Computed values

According to SCAN, NaRu3Si2 in P6/mmm has a magnetic moment per atom of 0.38 μB per atom. At the GGA-PBE level, cubic SrSi$_2$ in P4$_1$32, #213 shows a lowest ω$_{opt}$(Γ) (< 0 if imaginary) of 61.80 cm^-1. According to PBE+D3(BJ), demicheleite-(Cl) (BiSCl) (at 3 GPa) has an electron band mass of 1.05 m0. At the GGA-PBE level, orthorhombic GeZr$_2$O$_6$ in C222, #21 shows an electron band mass of 0.70 m0.